{"compound": "Al2B2PSbAs2", "space_group": "P1", "method": "GGA-PBEsol", "remark": "doubtful: it relaxed to a cell whose proportions differ from the given one's by over 8%", "energy of mixing from Al2B2PAs3 and Al2B2PSb3 in the Cm structure [meV/atom]": 49.68}